DFT results

trigonal Gd₂SiI₂ (space group P3̄m1, #164) by r2SCAN+rVV10 => energy above the convex hull 0.0 meV per atom, crystal binding energy relative to isolated atoms 4.56 eV/atom, ρ_calc 5.97 g/cc, DFT+SOC formation energy -1.286 eV/atom